Simulation summary

[r2SCAN + T-matrix and Boltzmann transport] 4H-SiC (space group P63mc), Li on C's site, 4H polytype, quasi-cubic (k) C site, charge +3, Li relaxed off the site, like an interstitial beside a vacancy, no free-carrier scattering, 1e20 defects/cm³ (remark: this method missed its lab check on dopants that give free carriers; the defect's scattering is probably a little low): κL (⊥ c, 300 K) = 172 W/m-K, κL ∥ c at room temperature = 157 W/m-K
[r2SCAN + T-matrix and Boltzmann transport] 2H-AlN, H_N defect, q = -2, H relaxed off-site to a vacancy–interstitial-like geometry, no electron–phonon scattering, defect density 1e20 cm⁻³, isotropic average (remark: this method missed its lab check on dopants that give free carriers; the defect's scattering is probably a little low; its structure depends on the supercell's size): phonon thermal conductivity kph at room temperature for a Casimir length of 20 nm = 26.8 W/m-K, phonon thermal conductivity kph at room temperature for a Casimir length of 100 nm = 53.6 W/m-K, phonon thermal conductivity kph at room temperature for a Casimir length of 1000 nm = 89.2 W/m-K
[HSE06 (partly with r2SCAN force constants) + T-matrix and Boltzmann transport] zinc indium gallium oxide ZnInGaO4 (space group R3m), As_Zn defect, ordered structure, +1 charge state, defect concentration 1×10²⁰ cm⁻³, electron-phonon scattering neglected (remark: the same calculation in r2SCAN missed its lab check on dopants that give free carriers; the defect's scattering is probably a little low; the real, disordered material conducts heat much less well): κL (⊥ c, 300 K) = 18.5 W/m-K, κL ∥ c at room temperature = 13.0 W/m-K